Relaxed structures from a DFT study of the aqueous oxidation of the Si-P bond of SiH2(OH)-PH2 (a cluster model of phosphorus-doped silicon) by H2O2; 3 further explicit waters, multistep oxidation

They can include metastable forms and fragments. Learned potentials proposed many of the starting structures.

The reactants' complex (13 H, 6 O, 1 P and 1 Si atoms, singlet), relaxed in B3LYP-D4 in a continuum of water:
21
pbc="F F F"
O 0.726 0.95 1.456
Si -0.876 0.916 1.87
P -2.074 -0.077 0.22
O -0.425 -2.816 -0.769
O 0.767 -2.154 -1.23
O 2.013 -1.444 1
O 1.326 2.065 -0.856
O 0.29 0.227 -2.576
H 0.969 1.422 0.6
H -1.371 2.286 2.158
H -0.986 0.073 3.083
H -2.212 1.071 -0.602
H -3.331 0.049 0.87
H -1.024 -2.064 -0.543
H 1.252 -1.931 -0.377
H 1.572 -0.595 1.244
H 1.842 -2.042 1.744
H 0.885 2.916 -1.001
H 0.925 1.443 -1.518
H -0.669 0.338 -2.667
H 0.402 -0.634 -2.106

The products' complex (13 H, 6 O, 1 P and 1 Si atoms, singlet), relaxed in B3LYP-D4 in a continuum of water:
21
pbc="F F F"
O -0.11 0.43 2.039
Si -0.193 -1.202 1.91
P -2.291 1.364 -0.429
O -1.612 0.209 -1.134
O -0.367 -1.676 0.334
O 1.883 -1.947 -1.255
O 1.594 1.777 0.491
O 1.049 0.638 -1.925
H 1.466 1.388 -0.414
H -1.363 -1.602 2.722
H 1.035 -1.884 2.381
H -3.29 1.978 -1.203
H -2.934 1.002 0.767
H 0.564 0.929 1.494
H 0.09 0.511 -1.754
H -1.421 2.407 -0.071
H 1.086 -1.99 -0.677
H 2.528 1.629 0.704
H -0.889 -1.059 -0.246
H 1.751 -2.637 -1.923
H 1.425 -0.265 -1.812

An intermediate (13 H, 6 O, 1 P and 1 Si atoms, singlet), relaxed in B3LYP-D4 in a continuum of water:
21
pbc="F F F"
O -0.979 -1.595 1.585
Si -1.926 -0.347 1.139
P -1.993 -0.186 -1.151
O -0.664 0.151 -1.823
O 0.956 2.113 -0.832
O 1.458 -1.566 -1.636
O 1.934 1.252 1.563
O 1.572 -1.435 1.109
H 0.698 -0.945 -1.758
H -1.44 0.975 1.6
H -3.32 -0.607 1.558
H -2.545 -1.39 -1.639
H -3.005 0.751 -1.461
H 1.62 -1.504 0.123
H 0.333 1.434 -1.193
H 2.202 -1.147 -2.093
H 1.548 1.616 0.725
H 1.323 1.531 2.262
H 0.44 2.933 -0.797
H 0.023 -1.552 1.417
H 1.764 -0.484 1.303

An intermediate (13 H, 6 O, 1 P and 1 Si atoms, singlet), relaxed in B3LYP-D4 in a continuum of water:
21
pbc="F F F"
O -0.868 -0.41 0.637
Si -0.281 -1.843 0.996
P 1.892 -1.896 0.139
O 2.658 -0.53 0.327
O 1.1 1.398 0.422
O 0.549 2.101 -2.152
O -1.448 0.258 -1.889
O -2.664 0.974 2.085
H -1.989 0.46 1.568
H -0.894 -3.02 0.328
H -0.068 -2.127 2.438
H 1.891 -2.244 -1.225
H 2.696 -2.887 0.726
H 0.983 1.759 -0.496
H 2.033 0.347 0.349
H 0.182 2.99 -2.266
H 0.276 0.853 0.568
H -2.352 0.604 -1.907
H -1.286 -0.011 -0.941
H -0.235 1.493 -2.147
H -2.176 1.731 2.44

An intermediate (13 H, 6 O, 1 P and 1 Si atoms, singlet), relaxed in B3LYP-D4 in a continuum of water:
21
pbc="F F F"
O -0.996 -0.581 0.902
Si -1.492 -0.808 -0.719
P -3.833 -0.82 -0.345
O 0.368 -0.631 -1.146
O 1.226 -1.506 -0.362
O 3.601 0.06 -0.171
O 0.279 1.776 1.552
O 1.505 1.528 -0.7
H -1.695 -0.746 1.553
H -1.464 -2.203 -1.236
H -1.581 0.339 -1.671
H -3.951 0.388 0.4
H -3.887 -1.67 0.797
H -0.247 0.951 1.404
H 0.859 -1.387 0.539
H 4.239 -0.071 -0.89
H 2.965 -0.685 -0.248
H -0.372 2.493 1.612
H 1.085 1.772 0.199
H 0.967 0.638 -0.97
H 2.424 1.162 -0.501

An intermediate (13 H, 6 O, 1 P and 1 Si atoms, singlet), relaxed in B3LYP-D4 in a continuum of water:
21
pbc="F F F"
O 0.331 -1.183 2.14
Si 0.533 0.697 1.048
P 1.906 -0.461 -0.351
O -0.293 3.153 0.611
O 0.634 2.169 0.066
O -0.619 1.337 -2.283
O -1.537 -1.236 -1.796
O -0.995 -2.734 0.441
H -0.16 -1.841 1.563
H 1.032 1.205 2.342
H -0.922 0.481 0.945
H 2.64 0.659 -0.823
H 2.843 -0.798 0.663
H 0.317 3.817 0.982
H 1.141 -1.627 2.439
H 0.028 1.322 -3.005
H -0.137 1.727 -1.519
H -2.489 -1.175 -1.963
H -1.195 -0.318 -1.933
H -1.204 -2.17 -0.347
H -1.855 -3.025 0.78

An intermediate (13 H, 6 O, 1 P and 1 Si atoms, singlet), relaxed in B3LYP-D4 in a continuum of water:
21
pbc="F F F"
O -0.63 1.207 0.836
Si -1.46 -0.254 0.519
P -1.747 0.485 -1.898
O -0.442 0.545 -2.75
O 1.902 0.032 -1.755
O -1.069 -0.937 2.067
O 1.939 0.672 0.661
O 1.628 -1.364 2.209
H -0.816 1.952 0.244
H -0.772 -1.363 -0.191
H -2.941 -0.215 0.613
H -2.633 -0.463 -2.497
H -2.523 1.644 -2.204
H 0.979 0.239 -2.133
H 2.529 0.551 -2.282
H -1.347 -0.427 2.845
H 0.635 -1.31 2.226
H 1.974 0.392 -0.363
H 1.001 1.022 0.789
H 1.834 -2.231 1.825
H 1.959 -0.176 1.238

An intermediate (13 H, 6 O, 1 P and 1 Si atoms, singlet), relaxed in B3LYP-D4 in a continuum of water:
21
pbc="F F F"
O -0.974 1.278 -3.153
Si -0.259 1.38 -1.589
P -0.175 -0.922 -1.44
O 0.461 1.485 0.352
O 2.573 -0.171 0.751
O -0.647 -1.909 2.085
O -1.343 0.713 2.149
O 0.568 -1.653 -0.319
H -0.395 1.02 -3.886
H -1.409 2.057 -0.966
H 1.032 2.024 -1.907
H -1.527 -1.331 -1.513
H 0.292 -1.327 -2.711
H -0.202 1.226 1.058
H 1.947 -0.855 0.405
H -0.219 -1.879 1.19
H -1.381 -2.535 1.996
H -1.151 -0.259 2.215
H 2.711 -0.396 1.683
H 1.297 0.988 0.56
H -1.198 1.066 3.04
